Within B2GP-PLYP-D3(BJ)//ωB97X-D3(BJ), the gas-phase dissociative ionization e⁻ + Al(iPr)2 → Al(iPr)⁺ + iPr + 2 e⁻ (remark: not checked against measurements) is found to have a thermochemical threshold energy at 0 K of 8.57 eV.
Within transition-state theory on optB88-vdW//r²SCAN+rVV10, the reaction Ru(chd)(CO)3 → Ru(chd)(CO)2* + CO (Ru(chd)(CO)3 = tricarbonyl(1,3-cyclohexadiene)ruthenium) at a full inhibitor layer of butylphosphonic acid (bound by BuPO3H2 + OH* → PC4H10O3* + H2O; 3.4 per nm²) on OH-terminated amorphous SiO₂ (4.1 OH nm⁻²) (10 Pa gas pressure, 1.45 nm² cell) (remark: not checked against measurements; from a constrained structure, not a true saddle; one patch of a glass that a learned potential made; the final products' energy is unknown; the slab has a lower form; with estimated vibrations) is found to have a log10 of the net rate per site in s⁻¹, ignoring competing reactions (150 °C) of -38.7, a log10 of the net rate per site in s⁻¹, ignoring competing reactions (250 °C) of -31.4 and a log10 of the net rate per site in s⁻¹, ignoring competing reactions (350 °C) of -26.3.
Within r²SCAN on r²SCAN+rVV10 geometries, a freestanding (201)-oriented antipolar Pbca ZrO₂ thin film with a thickness of 8 cation layers (orientation given for a 10.1 × 5.3 × 5.1 Å bulk cell, each surface carrying 3 adsorbed H₂O per 75 Å²) (remark: not checked against measurements) is found to have an energy relative to the bulk monoclinic (P21/c) phase and free H2O at 0 K of 186.2 meV per cation and an energy of the crystal that it was cut from relative to the bulk monoclinic (P21/c) phase of 39.8 meV per cation.
Within r²SCAN+rVV10, Ca-doped layered hexagonal ZnO (33.3% of cation sites, layers held flat) (zero stress, one Zn₃₂Ca₁₆O₄₈ special quasirandom structure (SQS)) is found to have a mean Bader charge of Zn of 1.28 e, a mean Bader charge of Ca of 1.52 e and a mean Bader charge of O of -1.36 e.
Within r²SCAN on r²SCAN+rVV10 geometries, an N atom (in C9H24HfN3; bonded to 2 C and Hf) of the adsorbed product of the step O-H* + Hf(NEtMe)4 → O-Hf(NEtMe)3* + HNEtMe on hydroxylated monoclinic HfO2(-111), with 2.3 terminal OH and 2.3 bridging OH per nm² (coverage 0.76 per nm²) (remark: the product may have lower forms) is found to have a Bader charge of N (ground state) of -1.30 e, a Bader charge of N (with the core hole, counting its charge) of -1.20 e and an adsorbate's gain of Bader electrons with the core hole (which overstates the charge transfer) of 0.20.
Within harmonic transition-state theory on RPBE//rev-vdW-DF2, Ru–ligand bond scission in Ru(CH₃C(O)CHC(CH₂)O)(acac)* yielding Ru(acac)* + CH₃C(O)CHC(CH₂)O* on Ru(0001) (acac: acetylacetonate) (remark: the barrier may be too low, as DFT didn't follow the whole path; DFT didn't follow the whole path; an earlier saddle may be higher) is found to have a log10 of the forward rate constant in s⁻¹ (200 °C) of 2.6, a log10 of the forward rate constant in s⁻¹ (300 °C) of 4.5, a log10 of the forward rate constant in s⁻¹ (400 °C) of 5.8 and a log10 of the backward rate constant in s⁻¹ (300 °C, per site at unit coverages) of -5.0.
the gas-phase ion-pair formation e⁻ + MeCpH → C6H7⁺ (SMILES [CH2]C1=CC=CC1) + H⁻ + e⁻ (parent molecule: 1-methylcyclopentadiene) was studied in ωB97M-V//ωB97X-D3(BJ) (remark: not checked against measurements), where its thermochemical threshold energy at 0 K equals 9.61 eV.
An O atom (bonded to 1 In, 1 Ga and 1 Zn at 1.80 to 2.05 Å) in amorphous InGaZnO₄ with a low mass density of 5.24 g cm⁻³ (no defects, quench #4) was studied in LAK on r²SCAN geometries (remark: such values missed their lab check; a learned potential made the glass), where its quadrupole coupling C_Q of ¹⁷O equals -4.99 MHz.
Within rev-vdW-DF2, the decomposition of adsorbed Mo(NH₂)(CO)₂ to adsorbed Mo(NH₂)(CO) and CO over the Mo/N-terminated (001) surface of β-Mo₂N (remark: this method missed its lab check; the surface itself rearranges) is found to have an activation barrier from the adsorbed reactant of 0.99 eV.
Within scalar-relativistic r²SCAN, an isolated pair of neutral Ne and Xe atoms (lowest electronic state found) is found to have a highest occupied orbital energy (1.1 Å apart) of -4.10 eV, a highest occupied orbital energy (1.2 Å apart) of -4.10 eV, a highest occupied orbital energy (1.3 Å apart) of -4.12 eV, a highest occupied orbital energy (1.4 Å apart) of -4.21 eV, a highest occupied orbital energy (1.5 Å apart) of -4.42 eV and a highest occupied orbital energy (1.6 Å apart) of -4.77 eV.
Within r2SCAN, the (32-51) twinning boundary in the WC-type phase of MoP (remark: not checked against measurements) is found to have a grain boundary energy of 1.886 J/m² and an excess volume per area of 0.30 Å.
Within PBE0-D3(BJ), the gas-phase reaction IrF3 → IrF2 + F (remark: not checked against measurements) is found to have a bond dissociation enthalpy at 298 K of 301.8 kJ/mol and a reaction entropy at 298 K and 1 bar of 110 J/(mol K).
An O atom (bonded to 3 In; 2.72 Å from the defect) at an O vacancy (charge 0; the missing O was bonded to 3 In and 1 Zn; nearest metals In at 1.7 Å, Zn at 1.8 Å, In at 2.2 Å, In at 3.0 Å and In at 3.3 Å) in amorphous In-Zn oxide (In:Zn = 2:1) was studied in r2SCAN (remark: not checked against measurements; a learned potential made the glass; it may ionize in a larger cell; with the core hole its sign may differ), where its initial-state O 1s binding-energy shift (relative to its element's mean in the defect-free film) equals -0.37 eV and its initial-state O 1s binding-energy shift (relative to the same atom without the defect) equals 0.10 eV.
Within scalar-relativistic r²SCAN, the aluminum–potassium neutral-atom pair in isolation (lowest-lying electronic state obtained) is found to have a highest occupied orbital energy (0.9 Å apart) of -2.94 eV, a highest occupied orbital energy (1 Å apart) of -3.00 eV, a highest occupied orbital energy (1.1 Å apart) of -2.97 eV, a highest occupied orbital energy (1.2 Å apart) of -3.02 eV, a highest occupied orbital energy (1.3 Å apart) of -3.10 eV and a highest occupied orbital energy (1.4 Å apart) of -3.17 eV.
Within rev-vdW-DF2//r²SCAN+rVV10, the reaction 1/2 F2(g) → F(surface) on F-adsorbed Al(111) (θ = 4.8 F/nm², initially adsorbate-free surface) (in-plane supercell area: 0.83 nm2) (remark: r2SCAN+rVV10 missed its lab check; a rebuilt layer, which a real surface needn't reach) is found to have a mean reaction energy (from zero up to this coverage) of -4.38 eV and a mean reaction energy (from 3.6 per nm² up to this coverage) of -4.80 eV.
An O atom (bonded to 3 In and 1 Ga; 2.94 Å from the defect) at interstitial H (charge -1; as a hydroxyl; nearest metals Ga at 2.4 Å, Ga at 2.5 Å, In at 2.7 Å, In at 2.7 Å and Ga at 2.7 Å) in non-crystalline In-Ga oxide of metal composition In:Ga = 1:1 was studied in LAK on r²SCAN geometries (remark: such values missed their lab check; a learned potential made the glass; metals trap two of the electrons, and in HSE06 such forms are almost never as stable as charge +1; includes a lasting rearrangement of the glass), where its quadrupole coupling C_Q of ¹⁷O equals -3.10 MHz.
Within LAK + Landauer transport, the bcc W(110) / Rh2Si-terminated MnP-type RhSi(101) junction (lower crystal first, 11:3 ratio of surface cells, max. strain 2.2%, 4° between close-packed directions of adjacent crystals) (remark: the same calculation in r2SCAN missed its lab check on sharp joins of pure metals; an idealized interface; may not be converged; sensitive to the cell, as the crystal has few channels) is found to have a specific resistance of 6.03 fΩ m², a mean electron reflection probability (incident from the lower W) of 84.7 %, a mean electron reflection probability (incident from the upper RhSi) of 44.7 % and a Landauer conductance per area of 0.1072 ×10¹⁵ S/m².
An O atom (bonded to 2 In and 2 Zn; 2.57 Å from the defect) at an O vacancy holding one H (charge +1; as H on metal; the missing O was bonded to 1 In and 2 Zn; nearest metals Zn at 1.9 Å, In at 2.0 Å, Zn at 2.0 Å, In at 3.2 Å and Zn at 3.3 Å) in non-crystalline In-Zn oxide of metal composition In:Zn = 1:2 was studied in LAK on r²SCAN geometries (remark: such values missed their lab check; a learned potential made the glass), where its quadrupole coupling C_Q of ¹⁷O equals 2.05 MHz.
the Co(CO)₃(NO) adsorbate on the silicon-terminated (111) face of CoSi₂ already covered by 16.1 additional silicon atoms per square nanometer (periodic surface cell of 1.12 square nanometres) was studied in rev-vdW-DF2, where its net Bader charge on the adsorbate equals -1.78 e, its work function change on adsorption equals 0.17 eV and its highest harmonic wavenumber of the adsorbate equals 2039 cm-1.
Within r²SCAN molecular dynamics, the recoil ejection of SiF3 from the surface of initially clean Si(100)-p(2×2) (asymmetric dimers) with 13.5 F/nm² added (whole SiF₃ group kicked along the outward surface normal, 1 Si–Si bond to the surface, group's Si atom 1.24 Å below the topmost atom, 1.18 nm² cell, 0 K) (remark: this method missed its lab check on differences between elements' cohesive energies; may be off, as the trajectory didn't conserve energy well; the threshold for a recoil of one of its atoms alone could be quite different) is found to have a threshold recoil energy of 4.70 eV and a ratio of the threshold recoil energy to the frozen-atom removal energy of 1.53.
Within PBEsol on r²SCAN geometries, diffusion of interstitial Mo in hafnium mononitride (space group Fm-3m, #225) (remark: not checked against measurements) is found to have a migration barrier (in all three dimensions) of 1.53 eV and a solution energy at the highest saddle (against bulk Mo) of 12.22 eV.
A Cl atom (bonded to Sn; Cl-Sn 2.39 Å; one of 2 alike) of intact adsorbed SnCl4 on amorphous Al₂O₃ with a surface OH density of 7.2 nm⁻² (θ = 0.90 nm⁻²) was studied in r²SCAN on r²SCAN+rVV10 geometries (remark: one small patch, and a learned potential made the glass; the surface is metastable, as it has a lower form), where its Bader charge of Cl (ground state) equals -0.60 e, its Bader charge of Cl (with the core hole, counting its charge) equals 0.06 e and its adsorbate's gain of Bader electrons with the core hole (which overstates the charge transfer) equals 0.17.
The reaction Si-N + H2O → Si-OH + H-N of one molecule with one Si-N bond in Si₄₄N₆₂H₂₆ model of a-SiN:H with 20% hydrogen content (attack on Si bonded to 4 N, cleaving one typical 1.76 Å bond to N that links 3 Si, at 120° and 122° to that bond) was studied in r²SCAN on r²SCAN+rVV10 geometries (remark: barely checked against measurements; the glass is a bond-switching model; probably about 0.2 eV too low, to judge by coupled cluster on molecules; the attacked bond doesn't fully break), where its transition-state energy (relative to the free gas and the empty glass) equals 2.02 eV and its activation barrier (from the molecule's lowest state beside the bond) equals 2.16 eV.
Within transition-state theory on r²SCAN+rVV10, the reaction I* + H* → HI(g) (recombinative desorption) at the two atoms of one dimer (Ge-I and Ge-H) on otherwise H-covered Si(001)-2×1 (2.36 nm² cell) (remark: this method missed its lab check on barriers; a lower path may exist; a spin crossing wasn't calculated) is found to have a log10 of the rate constant of crossing the barrier in s⁻¹ (400 °C) of -4.1, a log10 of the rate constant of crossing the barrier in s⁻¹ (600 °C) of 0.1, a log10 of the rate constant of crossing the barrier in s⁻¹ (800 °C) of 2.8 and a log10 of the rate constant of crossing the barrier in s⁻¹ (1000 °C) of 4.6.